Simulation summary

compound & space group & case & method & remark & result \\
\hline
In$_{7}$P$_{2}$As$_{4}$Sb & Cm & gallium substitutional on indium (site 7 of 7), 1 out of 21 & r2SCAN & - & a 7.469 angstrom; unit-cell parameter b 4.298 angstrom; c-axis length 24.83 angstrom; average bond length at the dopant site (4 nearest neighbors) 2.496 angstrom; ΔV$_{atom}$/V$_{atom}$ -1.039 % \\
HgTl2SnI4 & C2/m & neutral He interstitial, 24-atom cell & DD-r²SCANH & - & calculated widest DOS gap near the Fermi level E$_{F}$ 2.510 eV; calculated E$_{LUMO}$ − E$_{HOMO}$ 2.510 eV \\
Zn$_{2}$Hg$_{2}$Se$_{3}$Te & P-4m2 & neutral selenium on the tellurium site, 32-atom simulation cell & r2SCAN & - & average nearest-neighbor outward relaxation at the defect site -0.112 angstrom; maximum host-atom displacement 0.117 angstrom \\
Al$_{2}$Ga$_{3}$InSb$_{6}$ & C2 & neutral antimony on the gallium site (site 1 of 3), 36-atom simulation cell & r2SCAN & - & average nearest-neighbor outward relaxation at the defect site 0.259 angstrom; maximum host-atom displacement 0.417 angstrom \\
Al$_{2}$CuY & C2/m & tantalum substitutional on yttrium (20-fold site), 1 out of 9 & AM05 & doubtful: it includes the strain energy of another functional's geometry & energy of substitution 2.7 eV \\
Ni$_{9}$Co$_{3}$Fe$_{4}$ & R-3m & - & PET-OMat-S (machine-learned potential) & - & enthalpy of formation -0.1 eV atom⁻¹ \\
BiIn$_{5}$Mg$_{2}$ & Pbam & - & HSE06 & - & calculated E$_{gap}$ 0.0 eV \\
SnNaF$_{2}$Cl & P2$_{1}$/m & (110) facet, thickness t = 10.0 Å & LDA & - & ionization potential 6.1 eV \\
scheelite-type samarium vanadate & - & (101) facet, thickness t = 9.3 Å & PBEsol & - & work function 5.4 eV \\
GaInZn$_{2}$Ag$_{2}$S$_{6}$ & P1 & - & vdW-DF2 & - & enthalpy of mixing ΔH$_{mix}$ from the Cm end members AgZnGaS$_{3}$ and AgZnInS$_{3}$ 1.762 meV per atom \\
TiNiSi-type NiMnGe & - & (010) facet, thickness t = 5.4 Å & r2SCAN & - & mean density of states in a window of roughly ±0.2 eV centred on E$_{F}$ 0.413 states/eV per atom; DOS spin polarization near E$_{F}$ 17.39 %; max. atomic spin moment m$_{s}$ 4.107 Bohr magnetons \\
InAg & - & (100) slab, ~13 Å thick, indexed on the ordered crystal's axes, outermost In replaced by Sn & HSE12s & - & work function 4.1 eV \\